Simulation summary

## CuAg2NaI4 (space group P-42m)
B3LYP results
remark: doubtful: it includes the strain energy of another functional's geometry
excess enthalpy over a mechanical mixture of P-43m Na3CuI4 and P-43m Ag3CuI4: 1.491 meV/atom